We ran rMS-RPBEl on ordered Mg0.75Zn0.25Cu2 [Cm] and found that its density of states within about 0.4 eV of the Fermi energy is 0.368 states/eV per atom.
We ran r2SCAN+SOC on Bi substituting for Y (site 2 of 2) in Y3SnTe2 [C2/m] (1 in 15) and found that its density of states within about 0.4 eV of the Fermi energy is 0.335 states/eV per atom.
We ran PET-OMAD-S (machine-learned potential) on Ag2Te3 [Immm] and found that its bulk modulus B_0 is 52 GPa.
We ran r2SCAN+D3(BJ) on a sheet of MoVSe4 [Pm] (2 layers) and found that its work function is 5.60 eV.